DFT results

Cd₅MgSe₄Te₂ in #156 by PBEsol → computed minimum vertical band gap 0.214 eV
VSnSSe3 in Cm by rVV10 (remark: doubtful: it relaxed to a cell whose proportions differ from the given one's by over 8%) → atomic volume 23 Å^3/atom